First-principles data

Calculations on Co3N (P6322) (-1.6% biaxial strain in the (10-10) plane) with hybrid DFT (HSE06) yield a mean density of states in a window of roughly ±0.2 eV centred on EF of 0.101 states/eV per atom, a spin polarization near the Fermi level of 21.77 % and a maximum local spin moment of 1.473 μB.